| Formula | Case | Theory | Shortest bond from adsorbate S to surface Cu [Å] |
|---|---|---|---|
| EtSH adsorbed on bare Cu(110) | coverage 0.93 per nm², intact | rev-vdW-DF2 | 2.27 |